DFT results

1. tetragonal Ba4Ge3O10 [I4/mmm, no. 139]: HSE06 hybrid DFT lowest zone-center optical phonon frequency (negative if imaginary) 66.25 cm-1